formula	symmetry	case	functional	remark	energy of the true interstitial above the lowest form, where it takes a host atom's site [eV]
CoSi₂	Fm3̄m, cubic	interstitial copper diffusion	optB86b-vdW on r2SCAN geometries	not checked against measurements	0.23
WC	P6̄m2, hexagonal	interstitial tantalum diffusion	RPBE on r2SCAN geometries	not checked against measurements	0.96
VN	P6̄m2, hexagonal	interstitial titanium diffusion	RPBE on r2SCAN geometries	not checked against measurements	1.28
TiSi₂	Fddd, orthorhombic	interstitial tantalum diffusion, lattice constants ordered as a < b < c	r²SCAN	not checked against measurements	0.51